Er2BiTe in R-3m, at 1.5 GPa by DFT-PBEsol → average band velocity magnitude at EF 0.355 10⁵ m/s, spin polarization P close to the Fermi level -96.89 %, maximum site-projected spin moment 2.482 μB